Simulation summary

AgAsO2 [Pbca, No. 61], carriers: holes by HSE06 with spin-orbit coupling where it matters, averaged at 300 K, over all directions → average effective mass of holes with the HSE06 hybrid functional 5.89 m_0
monoclinic zinc diarsenide by Boltzmann equation in the hybrid HSE06 → off-diagonal share of the lattice thermal conductivity at 300 K in an HSE06 BTE calculation 1.79 %, max/min LTC anisotropy at 300 K (DFT-HSE06 + BTE) 1.28, lattice thermal conductivity along the least conductive direction at 300 K (BTE, HSE06) 9.34 W m-1 K-1, HSE06-BTE average phonon linewidth normalized by frequency at 300 K 1.06 %, Tr(κ_ph)/3 at 300 K at the HSE06 level 10.3 W m-1 K-1
Pt5ZnGa2 intermetallic [Cmmm, No. 65] by r2SCAN meta-GGA → net spin moment 0.0 μB per atom
HfGeSe [P4/nmm, No. 129] by r2SCAN meta-GGA → E_form -1.1 eV per atom
α-tristrontium phosphate [R-3m, No. 166], gap: HSE06, wavelength: 589, thickness: 500 by r2SCAN with independent particles and HSE06's gap, at long wavelengths → zero-frequency IPA refractive index n(0) 1.706, long-wavelength birefringence in the independent-particle approximation 0.005
TmCr4Al8 [I4/mmm] by r2SCAN meta-GGA (remark: 4f moments left out) → net spin moment 0.0 μB per atom
trirutile zinc tantalate by HSE06 hybrid DFT → theoretical VBM–CBM gap 4.5 eV; vs experimental value: ZnTa2O6 (Pbcn): band gap = 4.36 eV
BaSrLuBiO6 [Pc, No. 7] by r2SCAN meta-GGA → highest principal lattice thermal conductivity (LTC) at 300 K from an r2SCAN phonon BTE calculation 2.57 W m-1 K-1
K2Ga2Sb2O7 [P-3, No. 147] by r2SCAN meta-GGA → net spin moment 0.0 μB per atom
YSbO4 [P-1, No. 2] by r2SCAN meta-GGA → theoretical minimum direct band gap 3.34 eV
In3Se4 [R-3m] by r2SCAN meta-GGA → spin polarization P of the electric current (P < 0 for minority spin) 0.00 %, ω_p,min over all directions 1.03 eV, max. eigenvalue of the ω_p tensor 3.97 eV, bulk resistivity times mean free path, ρ_0λ 39.8 10⁻¹⁶ Ω m², ρλ figure of merit along the optimum axis 27.5 10⁻¹⁶ Ω m², resistivity scaling figure of merit ρ_0 × λ (worst axis) 361.9 10⁻¹⁶ Ω m²
yttrium copper germanide Y2CuGe4 [Amm2, No. 38] by r2SCAN+rVV10, for the best-conducting or the mean polarisation (remark: above a zero of ε1 at 1.08 eV that is too damped to count) → lowest plasmon resonance energy (max-conductivity or avg. polarization) 15.41 eV
FeIr5Al6 intermetallic [Cmmm, No. 65], wavelength: 633, thickness: 10 by r2SCAN, from the optical spectrum → Drude plasma frequency 4.99 eV
indium niobium oxide InNb3O9 [P21, No. 4], gap: own, wavelength: 589, thickness: 500 by r2SCAN+rVV10 with independent particles and r2SCAN+rVV10's gap, where absorption reaches 1 per μm (remark: by direct transitions alone, 0.36 eV above the indirect gap) → E(α = 1 μm⁻¹) 3.60 eV
Ag2CdSnSeS3 [Pc, No. 7] by HSE06 hybrid DFT → theoretical VBM–CBM gap 1.4 eV
alpha-gadolinium molybdate by HSE06 hybrid DFT → theoretical VBM–CBM gap 4.7 eV
La3Sb2S [Fddd, No. 70] by r2SCAN+rVV10 → mass density 6.08 g/cm^3, formation energy with respect to competing phases 32 meV per atom, cohesion energy 5.36 eV per atom, density of states at the Fermi level 0.34 per eV per atom
Al2TeS2 [I41md, No. 109] by r2SCAN+rVV10 → r2SCAN phonon thermal conductivity in the a direction at 300 K from Boltzmann transport theory 5.25 W m-1 K-1, b-axis lattice thermal conductivity at 300 K from the Boltzmann transport equation with r2SCAN 5.25 W m-1 K-1, c-axis phonon thermal conductivity κ_ph at T = 300 K (Boltzmann transport equation, r²SCAN meta-GGA) 5.66 W m-1 K-1, cutoff MFP giving half of the total lattice thermal conductivity at 300 K by the BTE with the r2SCAN meta-GGA 153.5 nm, Tr(κ_L)/3 of the isotopically pure material at 300 K (BTE, r2SCAN functional) 5.48 W m-1 K-1, four-phonon contribution to the total scattering rate of heat-carrying phonons at 300 K (BTE, r2SCAN) 7.1 %
Ti8O13 [P-1], carriers: holes by HSE06 hybrid DFT (remark: without spin-orbit coupling) → HSE06 hole effective mass along the lightest direction 1.80 m_0, HSE06 hole effective mass along the heaviest direction 10.58 m_0, assured hole DOS mass m_dh calculated with the HSE06 hybrid functional 2.64 m_0, hole Fermi surface complexity factor (HSE06) 1.0, assured N_v*K* for holes (HSE06) 0.9, minimum vertical separation between the two highest valence bands near the VBM (HSE06) 0.33 eV
hafnium tin carbide Hf3SnC [Cmcm, No. 63] by time-dependent r2SCAN → main EELS peak energy (TDDFT) 18.4 eV
BeAl2S4 [I-4], temperature: 600, bands: hse06, carriers: holes, doping: 19 by perturbation theory (r2SCAN) → electronic contribution to the dielectric constant as entered in AMSET 4.7
stannite CZGeS [I-42m, No. 121] by HSE06 hybrid DFT → theoretical minimum direct band gap 1.71 eV, mass density 4.32 g/cm^3, formation energy with respect to competing phases 6 meV per atom; vs experimental value: band gap = 2.25 eV (stannite, 300 K, direct), density = 4.354 g/cm³ (stannite, 300 K, X-ray)
GaO [Imm2] by phonons at Γ and the response to a field (r2SCAN) → ε_s (AMSET input) 7.6, effective energy of the polar optical phonons 64 meV
niobium gallium silicide NbGaSi [Cmcm, No. 63] by anisotropic Eliashberg theory in r2SCAN → anisotropic Eliashberg T_c (r2SCAN, with any spin-orbit correction) 0.0 K